First-principles data

At the r2SCAN+SOC level, ordered Sn₀.₂₅Ge₀.₇₅ (001) (space group Cmcm) (d_slab = 8.3 Å, hydrogen termination) shows a surface energy referenced to the bulk and molecular H₂ of 0.349 J/m^2. At the N12 level, ordered Sn₀.₅Ge₀.₂₅Si₀.₂₅ (010) (space group Pm) (d_slab = 14.8 Å, hydrogen termination) (remark: doubtful: it includes the strain energy of another functional's geometry) shows a surface energy referenced to the bulk and molecular H₂ of 0.286 J/m^2. At the HSE level, ordered Si₀.₅Sn₀.₅ (001) (space group I2₁3) (d_slab = 7.1 Å, hydrogen termination) (remark: doubtful: it includes the strain energy of another functional's geometry) shows a surface energy referenced to the bulk and molecular H₂ of -0.054 J/m^2. According to HSE, ordered Sn₀.₅Ge₀.₅ (0001) (space group P6₃/mmc) (d_slab = 14.1 Å, hydrogen termination) (remark: doubtful: it includes the strain energy of another functional's geometry) has a surface energy referenced to the bulk and molecular H₂ of 0.390 J/m^2. At the r2SCAN+D3(BJ) level, Sn₂SiGe₃ (100) (space group I4̄m2) (d_slab = 8.4 Å, hydrogen termination) (remark: doubtful: it includes the strain energy of another functional's geometry) shows a surface energy referenced to the bulk and molecular H₂ of 0.418 J/m^2. According to HSE, the (110) surface of SnSi2Ge3 (space group Cmc21) (7.9 Å film, hydrogen-capped) (remark: doubtful: it includes the strain energy of another functional's geometry) has a surface energy referenced to the bulk and molecular H₂ of 0.185 J/m^2. According to mBEEF, the (110) surface of Ge5Si (space group C2/m) (7.6 Å film, hydrogen-capped) (remark: doubtful: it includes the strain energy of another functional's geometry) has a surface energy referenced to the bulk and molecular H₂ of 0.250 J/m^2. At the r²SCAN level, GeSi₅ (010) (space group P2₁/m) (d_slab = 7.7 Å, hydrogen termination) shows a surface energy referenced to the bulk and molecular H₂ of 0.167 J/m^2. According to N12, diamond cubic Si (311) (d_slab = 13.1 Å, hydrogen termination) has a surface energy referenced to the bulk and molecular H₂ of 0.502 J/m^2. According to GGA-PBEsol, Sn₃Ge₂Si (010) (space group Cm) (d_slab = 8.6 Å, hydrogen termination) has a surface energy referenced to the bulk and molecular H₂ of 0.396 J/m^2. At the GGA-PBEsol level, ordered Ge₀.₂₅Si₀.₇₅ (001) (space group Pmmn) (d_slab = 10.9 Å, hydrogen termination) (remark: doubtful: the cell's symmetry or starting geometry may have kept it from a lower structure) shows a surface energy referenced to the bulk and molecular H₂ of 0.556 J/m^2. At the r2SCAN+SOC level, ordered Si₀.₅Ge₀.₂₅Sn₀.₂₅ (010) (space group Fmm2) (d_slab = 14.5 Å, hydrogen termination) (remark: doubtful: it includes the strain energy of another functional's geometry) shows a surface energy referenced to the bulk and molecular H₂ of 0.303 J/m^2. According to GGA-PBEsol, the (100) surface of SnGe4Si (space group I-4m2) (6.1 Å film, hydrogen-capped) has a surface energy referenced to the bulk and molecular H₂ of 0.332 J/m^2. At the r²SCAN level, GeSi₂ (100) (space group P2₁/m) (d_slab = 11.0 Å, hydrogen termination) shows a surface energy referenced to the bulk and molecular H₂ of 0.642 J/m^2. At the MACE-MPA-0 (machine-learned potential) level, ordered Sn₀.₄Ge₀.₂Si₀.₄ (100) (space group C2/m) (d_slab = 10.4 Å, hydrogen termination) shows a surface energy referenced to the bulk and molecular H₂ of 0.199 J/m^2. At the r2SCAN+SOC level, Sn₃Ge₄ (100) (space group C2/m) (d_slab = 14.1 Å, hydrogen termination) (remark: doubtful: it includes the strain energy of another functional's geometry) shows a surface energy referenced to the bulk and molecular H₂ of 0.412 J/m^2. At the r²SCAN level, Si₃Ge₂Sn (010) (space group Cm) (d_slab = 6.0 Å, hydrogen termination) shows a surface energy referenced to the bulk and molecular H₂ of 0.226 J/m^2. At the PET-MAD-S 1.6 (machine-learned potential) level, SnGe₂ (001) (space group I4₁/amd) (d_slab = 9.0 Å, hydrogen termination) shows a surface energy referenced to the bulk and molecular H₂ of 0.597 J/m^2. At the r²SCAN level, the (101) surface of SnGe4 (space group I41/a) (9.9 Å film, hydrogen-capped) shows a surface energy referenced to the bulk and molecular H₂ of 0.425 J/m^2. According to LDA, Ge (100) (space group P4₂/mnm) (d_slab = 11.2 Å, hydrogen termination) (remark: doubtful: it includes the strain energy of another functional's geometry) has a surface energy referenced to the bulk and molecular H₂ of 0.180 J/m^2. At the HSE level, Ge₃Si₂C (100) (space group I4̄m2) (d_slab = 7.4 Å, hydrogen termination) (remark: doubtful: it includes the strain energy of another functional's geometry) shows a surface energy referenced to the bulk and molecular H₂ of -0.306 J/m^2.